Calculated properties

monoclinic W$_{2}$S$_{3}$Te (No. 12)
functional: PET-OMAD-S+D3(BJ) (machine-learned potential)
frequency of the lowest Γ-point optical mode (negative values denote imaginary frequencies): 22.11 1/cm

monoclinic TaMoSe$_{4}$ (No. 6), 2D sheet, 1L
functional: r2SCAN+D3(BJ)-ATM+SOC
work function Φ: 5.6 eV

rhombohedral Sc$_{4}$PtPd$_{2}$Zn (No. 166), $\mathrm{Lu_{Sc}}$ (14-fold site), 1/16 substitution
functional: r²SCAN
unit-cell parameter a: 4.673 Å
cell parameter along the c axis: 23.00 Å
average nearest-neighbor distance at the 14-coordinate dopant site: 3.091 Å
relative change in mean atomic volume: 0.780 %

CaZn2GaAl (I-4m2), Mg substituting for Zn, 1 in 10
functional: BEEF-vdW
remark: doubtful: it includes the strain energy of another functional's geometry
substitutional energy: 0.7 eV

orthorhombic Sn$_{2}$GeSiO$_{8}$ (No. 44), (010) surface plane, film 9.7 angstroms in thickness
functional: HSE
ionization energy: 8.3 eV

rhombohedral Hf$_{4}$C$_{3}$ (No. 166), (10$\bar{1}$1) surface plane, film 5.6 angstroms in thickness
functional: GGA-PBEsol
surface energy σ: 3.4 J/m2

β-BiFeO3 (Pnma), (100) surface, 8.3 Å film
functional: HSE
remark: not the ground state
average nearest-neighbour interatomic distance: 2.020 Å
z$_{max}$ − z$_{min}$ of the slab's atomic positions: 7.505 Å
minimum interatomic distance: 1.862 Å

cubic FeNiRh$_{4}$S$_{8}$ (No. 216)
functional: OFR2
remark: doubtful: it includes the strain energy of another functional's geometry
E$_{mix}$ (ref. FeRh$_{2}$S$_{4}$ and NiRh$_{2}$S$_{4}$, both Fd$\bar{3}$m): -5.593 meV/atom

tetragonal ZrTi$_{4}$Fe$_{5}$ (No. 123), neutral $\mathrm{Ti_{Zr}}$, supercell size: 40 atoms, reference: pure elements
functional: r²SCAN
formation energy E$_{f}$: -0.6 eV

tetragonal ZrMnPt$_{2}$ (No. 139), (100) surface plane, film 8.0 angstroms in thickness
functional: mBEEF
remark: doubtful: it includes the strain energy of another functional's geometry
surface energy σ: 1.8 J/m2

Ti2Ta2Ge3Si5 (C2)
functional: WC
N(E) within ~0.4 eV of E$_{F}$: 0.320 states/eV per atom

trigonal KInBr$_{3}$ (No. 147), $\mathrm{Ca_{K}}$ (9-fold site), 1/8 substitution
functional: r2SCAN+D3(BJ)-ATM
total spin magnetic moment of the cell: 1 μB
maximum local spin moment: 0.222 μB